{"formula": "Sn3As2P", "sg": "C2/m", "xc": "PET-OMat-S (machine-learned potential)", "remark": "doubtful: it includes the strain energy of another functional's geometry", "enthalpy of mixing ΔH_mix from the C2/m end members SnP and SnAs [meV per atom]": 0.544}